r2SCAN+DMFT at 600 K with a fixed double counting, paramagnetic run on NaTi2O4 in Pnma, double counting: fixed, bands: r2scan, kelvin: 600 finished: DMFT spectral gap in the paramagnetic state = 0.0 eV, largest persistent on-site moment along one axis in the paramagnetic DMFT solution = 0.30 μ_B, largest DMFT instantaneous local moment m_inst along the spin quantisation axis = 1.26 μ_B
r2SCAN+DMFT at 600 K with no U on the anions, paramagnetic run on As2Ni5O12 in P-1, double counting: following, kelvin: 600 finished: DMFT spectral gap in the paramagnetic state = 0.0 eV, largest persistent on-site moment along one axis in the paramagnetic DMFT solution = 1.40 μ_B, largest DMFT instantaneous local moment m_inst along the spin quantisation axis = 1.61 μ_B